formula & space group & case & method & remark & result \\
\hline
SrZnO$_{2}$ & P3$_{1}$21 & - & GGA-PBEsol & - & ΔH$_{f}$ -2.13 eV atom⁻¹ \\
TbTi2Ga4 & No. 139 & - & PET-OMat-S (machine-learned potential) & - & ΔH$_{f}$ -0.54 eV atom⁻¹ \\
ordered Cs$_{0.2}$K$_{0.8}$H & C2/m & (010) slab, thickness t = 8.1 Å & r²SCAN & - & electron affinity χ 0.47 eV \\
Rb$_{2}$CdPb & Cmcm & In at the Pb position ($\mathrm{In_{Pb}}$), 1 of 8 replaced & PET-OMat-S (machine-learned potential) & - & substitutional energy 0.46 eV \\
Hg$_{2}$ZnSTe$_{2}$ & I-4m2 & - & Stillinger-Weber (force field) & - & lowest optical phonon frequency at Γ (imaginary shown as negative) 52.17 cm⁻¹ \\
YbPdPb & P-62m & - & r²SCAN & doubtful & density of electronic states g(E) within roughly 0.2 eV on either side of the Fermi level 2.708 states/eV per atom \\
ordered CsBr$_{0.6}$I$_{0.4}$ & C2/m & Se at the I position ($\mathrm{Se_{I}}$), 1 of 6 replaced & r²SCAN+D3(BJ) & - & M$_{tot}$ per cell 1 μB; maximum local spin moment 0.888 μB \\
TiRh2Ni & P4/mmm & Pd substituting for Ni, 1 in 8 & GGA-PBEsol & - & substitutional energy -0.02 eV \\
Ca$_{3}$YAl$_{8}$ & P3m1 & - & r²SCAN-L & - & density of electronic states g(E) within roughly 0.4 eV on either side of the Fermi level 0.519 states/eV per atom \\
Ba2LaTi3O9 & P2/m & Hf substituting for Ti (site 2 of 2), 1 in 6 & r²SCAN+D3(BJ) & - & density of electronic states g(E) within roughly 0.4 eV on either side of the Fermi level 0.239 states/eV per atom \\
RuNi$_{3}$Cu$_{2}$ & P3m1 & - & PET-OMat-S (machine-learned potential) & - & elastic tensor component C$_{44}$ 71.61 GPa; Hill-averaged Poisson ratio 0.310; speed of sound (longitudinal, polycrystalline) 5.641 km s⁻¹; shear sound speed (polycrystalline) 2.961 km s⁻¹; Debye temperature (elastic) 433.4 K \\
Ca$_{2}$MgRuO$_{6}$ & C2/m & - & LDA & - & density of electronic states g(E) within roughly 0.4 eV on either side of the Fermi level 0.465 states/eV per atom; spin polarisation in the vicinity of the Fermi level 27.82 %; maximum local spin moment 0.990 μB \\